Calculated properties

DFT-HSE06 run on Mg2PtPd3 [Cmmm], (100) surface, 8.0 Å film finished: calculated band gap = 0.00 eV
DFT-PBEsol run on In4Ga3AlSb8 [Pm], Si-for-Ga substitution (site 1 of 3), site fraction 1/6 (remark: doubtful) finished: substitution energy = 1.07 eV
DFT-HSE06 run on Sr2AgGe2 [C2/m], (010) facet, t_film = 9.3 Å finished: calculated band gap = 0.00 eV
MACE-MPA-0 (machine-learned potential) run on ordered K1.25Li0.75O [P-43m] finished: energy of formation = -1.11 eV per atom
DFT-r2SCAN run on NbMnIrAl [F-43m], (110) surface, 6.4 Å film finished: density of states within about 0.2 eV of the Fermi level = 0.621 states/eV per atom, spin polarisation near the Fermi level = 24.71 %, largest spin moment on one atom = 4.264 μB
DFT-HSE06 run on ordered Zr0.75Ti0.25N [I4/mmm] finished: density of states within about 0.4 eV of the Fermi level = 0.337 states/eV per atom
DFT-PBEsol run on YHfIr2 [P4/mmm], Ti-for-Hf substitution, site fraction 1/8 finished: substitution energy = 0.43 eV
DFT-r2SCAN run on SnSe2 [R-3m], 2D sheet, 3-layer finished: ionization potential = 6.32 eV
DFT-r2SCAN run on KAu2AsSe4 [I222] (remark: doubtful: two programs disagree under PBEsol) finished: volume = 29.4 Å³ per atom
DFT-HSE06 run on Sc2ZrN3 [Immm], (001) facet, t_film = 19.1 Å finished: calculated band gap = 0.00 eV
DFT-PBEsol run on BaMgCu2Si2 [P-3m1], Zn-for-Cu substitution, dopant: Zn, 25% finished: density of states within about 0.4 eV of the Fermi level = 0.394 states/eV per atom
r2SCAN+SOC run on BaCu4P2 [C2/m], (110) surface, 11.4 Å film finished: calculated band gap = 0.00 eV
DFT-HSE06 run on RaCrS2, (001) slab, around 9 Å in thickness, indices relative to the ordered structure's axes, outermost S exchanged for Te (remark: doubtful) finished: electron affinity = 4.09 eV
DFT-r2SCAN run on TiNb3Co8 [P3m1], neutral Co vacancy (site 2 of 4), 36 atoms per supercell (remark: doubtful) finished: density of states within about 0.4 eV of the Fermi level = 1.180 states/eV per atom, spin polarisation near the Fermi level = -21.67 %, net spin moment of the cell = 34.4 μB, largest spin moment on one atom = 1.778 μB
DFT-r2SCAN run on LuH3 [P-3c1], Ca-for-Lu substitution, site fraction 1/6 finished: substitution energy = 1.98 eV
r2SCAN+rVV10 run on ordered PbS0.5Te0.5 [C2/m], (001) facet, t_film = 14.3 Å finished: calculated smallest direct gap = 0.753 eV
DFT-r2SCAN run on Au6In2Sn [C2/m], neutral Au vacancy (next to 5 Au, 4 In and 1 Sn), 27-atom cell, μ_i = μ_i(pure element) (remark: doubtful: it includes the strain energy of another functional's geometry) finished: defect formation energy = 0.09 eV
PET-OMAD-S (machine-learned potential) run on Ti4SiC2S [P-6m2], (11-20) facet, t_film = 7.7 Å finished: surface energy = 2.48 J/m²
DFT-HSE06 run on ordered Ta0.5Nb2.5W [I4/mmm], (100) facet, t_film = 9.1 Å finished: calculated band gap = 0.00 eV
vdW-DF2 run on Ni6Zn2C [P4/mmm], neutral Ni vacancy (12-fold site), 36-atom cell (remark: doubtful: the average over energy may be far from the value at the Fermi level itself, and can even change the other way) finished: density of states within about 0.4 eV of the Fermi level = 0.624 states/eV per atom
HISS run on Cu15In4 [P4/mmm], Pt substituting for Cu (site 2 of 6), 6.67% Pt finished: density of states within about 0.4 eV of the Fermi level = 0.231 states/eV per atom
DFT-PBEsol run on Al4HfZr2C6 [R-3m] finished: bulk modulus = 201 GPa
DFT-r2SCAN run on Ti3PtSi4 [Pm], neutral Si vacancy (site 3 of 4), 32-atom cell, μ_i = μ_i(pure element) finished: defect formation energy = 0.79 eV
DFT-PBEsol run on K3InBr4 [I4/mmm] finished: hole mass (harmonic mean over directions) = 0.378 m_e, shear modulus (Hill average) = 7.63 GPa, Young's modulus (Hill average) = 19.90 GPa, elastic constant C11 = 39.53 GPa, elastic constant C12 = 5.57 GPa